| Crystal | Space group | System | Theory | Work function φ [eV] |
|---|---|---|---|---|
| (010) ScCr2Te4 surface | C2/m | 9.9 Å film | DFT-PBEsol | 4.61 |